When a (100)-oriented surface of Ba2InSbO6 in Fm-3m, no. 225 is calculated with r2SCAN, the γ_surf is 1.20 J/m².

We ran r²SCAN+U on Rb12U5IBr36 in P-1, no. 2 (remark: the magnetic order is undecided) and found that its magnetization M is 0.13 μB per atom.

We ran r²SCAN0 on CsAg7Bi8F32 in Imm2, no. 44 and found that its V/N is 15.9 Å3/atom.

When MoTcO6 in Fm-3m, no. 225 is calculated with r2SCAN, the formation energy from the elements is -1.70 eV/atom.